Calculated properties

r2SCAN meta-GGA gives an In atom (with a share of the trapped electrons; neighbours O at 2.09, 2.10, 2.23 and 2.37 Å; nearest metal In at 2.81 Å; 1.96 Å from the defect) at an O vacancy (charge 0; the missing O was bonded to 2 In and 1 Zn; nearest metals In at 1.7 Å, In at 2.0 Å, Zn at 2.6 Å, Ga at 3.4 Å and Ga at 3.7 Å) in amorphous InGaZnO4 (remark: such values missed their lab check, which had only other elements; a learned potential made the glass; the sign means little, as η is near 1) a ¹¹⁵In nuclear quadrupole coupling constant (C_Q) of 159 MHz and an EFG asymmetry parameter η of 0.95.
r²SCAN on r²SCAN+rVV10 geometries predicts that a Ga atom (in CH3Ga; bonded to C, and to 2 O of the surface) of the adsorbed product of the step O-H* + O-GaMe2* → (O)2GaMe* + CH4 (earlier: GaMe3 binds at O-H and loses Me as CH4) on amorphous SiO2 with 4.1 OH per nm² (coverage 0.69 per nm²) (remark: one small patch, and a learned potential made the glass; the surface is metastable, as it has a lower form; the product may have lower forms) has a ground-state Bader charge of Ga of 1.68 e, a Bader charge on core-ionised Ga, counting the hole's positive charge of 2.03 e and a Bader electron gain ΔN of the adsorbate in response to core ionization (overestimates the transferred charge) of 0.37.